Simulation summary

With HSE06, we obtain for Pt substituting for Pd (next to 3 Ca and 6 In) in CaPdIn (space group P31m) (1 in 9) a DOS within ~0.4 eV of EF of 0.403 states/eV per atom.
Calculations on NbVS4 (space group C2/m) with r²SCAN+D3(BJ) yield a calculated density of 4.080 g/cc, an average nearest-neighbor distance of 2.400 Å, a lattice parameter along the a axis of 24.63 Å, a b lattice parameter of 3.271 Å, a lattice parameter c of 5.647 Å and a β (conventional cell) of 103.2 deg.
Calculations on Sc4FeTe(001) surface (space group C2/c) (slab thickness = 5.1 Å) with HSE06 yield a DOS within ~0.2 eV of EF of 0.621 states/eV per atom.
With HSE06+D3(BJ), we obtain for a neutral Ga antisite on the Ge site in GaGeSe (space group R-3m) (24-atom supercell, elemental reference states) (remark: doubtful: it includes the strain energy of another functional's geometry) a formation energy of 0.7 eV.
With HSE06, we obtain for Mn2Pd3Ag4Au2 (space group C2/m) a DOS within ~0.4 eV of EF of 0.266 states/eV per atom, a DOS spin polarization near EF of -14.02 % and a largest local magnetic moment (spin contribution) of 4.510 Bohr magnetons.
With PBEsol, we obtain for a neutral Au vacancy (next to 5 In and 3 Sb) in Au4In3Sn3Sb2 (space group Cm) (simulation box of 36 atoms) a DOS within ~0.4 eV of EF of 0.423 states/eV per atom.
With MACE-MPA-0 (machine-learned potential), we obtain for Cr4Ga (space group I4/m) a volume per atom of 12 Å³/atom.
With r2SCAN, we obtain for CoNi3Au2Cu2N2 (space group Fmmm) a formation enthalpy of 0.0 eV atom⁻¹.
With PBEsol, we obtain for Ni5Si2(110) surface (space group Cccm) (slab thickness = 10.0 Å) a workfunction of 4.9 eV.
Calculations on Tb2Ni2Sn(100) surface (space group P4/mbm) (slab thickness = 7.2 Å) with PBEsol+SOC yield a surface energy γ of 1.5 J m-2.
With r2SCAN, we obtain for the (10-10) surface of Pd2AuTe6 (space group P-31m) (12.3 Å film) a DOS within ~0.2 eV of EF of 0.492 states/eV per atom.
With r2SCAN, we obtain for a substitutional Mo impurity at the W site in Sc2W2C3 (space group P-1) (site fraction 1/10) a DOS within ~0.4 eV of EF of 0.333 states/eV per atom.
With optB88-vdW, we obtain for Mg5Rh4In (space group P4/mmm) a DOS within ~0.4 eV of EF of 0.532 states/eV per atom.
Calculations on a substitutional Br impurity at the Fe site in LiLa2FeO6 (space group R-3) (site fraction 1/4) with r²SCAN+rVV10 (remark: not the ground state) yield a total spin moment ms of the cell of 9 Bohr magnetons and a largest local magnetic moment (spin contribution) of 2.447 Bohr magnetons.
Calculations on ordered Hg0.4Zn0.6Te(010) surface (space group Cm) (slab thickness = 8.8 Å) with HSEsol yield a calculated lowest direct bandgap of 1.912 eV.
Calculations on ordered Ge0.5Si0.5O2(001) surface (space group P-421m) (slab thickness = 16.8 Å) with LDA yield an EA of 5.6 eV.
Calculations on Cs4Au2Cu2TeSe2S (space group P1) with HSE06 yield a VRH shear modulus G of 5.32 GPa, a Hill-averaged Young's modulus of 14.04 GPa, a formation energy referenced to the Cm phases of Cs2AuCuTeSe and Cs2AuCuSeS of 3.871 meV atom⁻¹, a Poisson's ratio (Voigt–Reuss–Hill average) of 0.318, a longitudinal sound speed in the polycrystalline material of 2.059 km s⁻¹ and a polycrystalline transverse sound velocity of 1.063 km s⁻¹.
Calculations on a neutral As antisite on the S site (site 1 of 2) in La4GeAsS2 (space group P2/m) (32-atom supercell, elemental reference states) with r2SCAN yield a formation energy of 1.4 eV.
Calculations on HfS(110) surface (space group I41md) (slab thickness = 11.9 Å) with HSE06 yield a calculated lowest direct bandgap of 0.397 eV.
With HISS, we obtain for monoclinic Pt3Si a calculated band gap of 0.0 eV.
With HSE06, we obtain for Hf4RhPd (space group Cmmm) a DOS within ~0.2 eV of EF of 0.486 states/eV per atom.
Calculations on SrFeB(100) surface (space group P4/nmm) (slab thickness = 3.7 Å) with PET-OMat-S (machine-learned potential) yield a surface energy γ of 1.2 J m-2.
With r2SCAN, we obtain for a substitutional Hg impurity at the Al site in BeAl2SiN4 (space group I-42m) (site fraction 1/16) a calculated widest DOS gap near the Fermi level EF of 3.346 eV and a calculated energy separation between the highest filled and lowest empty states of 0.000 eV.
With PBEsol, we obtain for TiAuAl (space group I4mm) a volume per atom of 16 Å³/atom.
Calculations on Pd2Sn3 (space group P63/mmc) with HSE06 yield a DOS within ~0.2 eV of EF of 0.270 states/eV per atom.
Calculations on Mo2Al(10-11) surface (space group P-3m1) (slab thickness = 6.6 Å) with HSE06 yield a workfunction of 3.9 eV.
Calculations on the (11-20) surface of KMg2Cd2As3 (space group R-3m) (11.0 Å film) with HSE06 yield a calculated lowest direct bandgap of 1.259 eV.
Calculations on RbCeSe2 (space group R-3m) with MS1 yield a magnetization M of 0.3 μB per atom.
With PBEsol, we obtain for PdTl2Br4Cl2 (space group I4/mmm) (remark: doubtful: the cell and its end members may not have kept one structure) a formation energy referenced to the Fm-3m phases of PdTl2Cl6 and PdTl2Br6 of 1.099 meV atom⁻¹.
Calculations on Hf2ZrPd4Si4 (space group Immm) with SevenNet-l3i5 (machine-learned potential) yield a B0 of 176 GPa.
Calculations on Sc6RhAs2(10-10) surface (space group P-62m) (slab thickness = 6.3 Å) with TM yield a workfunction of 3.2 eV.
With r2SCAN, we obtain for the (100) surface of BaMnP (space group P4/nmm) (3.8 Å film) a DOS within ~0.2 eV of EF of 0.705 states/eV per atom and a largest local magnetic moment (spin contribution) of 2.988 Bohr magnetons.